Crystal  Symmetry  Case  Functional  Result
VN  P63/mmc  -1% biaxial strain in the (0001) plane  LDA  density of states N(E) averaged over approximately EF ± 0.2 eV 0.410 states/eV per atom; mean magnitude of the group velocity on the Fermi surface 2.911 10⁵ m/s; energy difference ΔE with respect to the unstrained lattice 3.325 meV atom⁻¹; ⟨σ∥⟩ (tension positive) -7.463 GPa
tetragonal ScCo6InN2  P4/mmm  biaxially strained by -1% in the (001) plane  PBEsol  density of states N(E) averaged over approximately EF ± 0.2 eV 0.672 states/eV per atom; spin polarisation near the Fermi level -18.62 %; maximum local spin moment 0.879 μB; energy difference ΔE with respect to the unstrained lattice 3.037 meV atom⁻¹; ⟨σ∥⟩ (tension positive) -4.200 GPa
trigonal GaB2N2As  P3m1  5 GPa  LDA  density of states N(E) averaged over approximately EF ± 0.2 eV 0.042 states/eV per atom
rhombohedral PbZnTe2  R-3m  -  LDA  density of states N(E) averaged over approximately EF ± 0.2 eV 0.245 states/eV per atom; mean magnitude of the group velocity on the Fermi surface 6.723 10⁵ m/s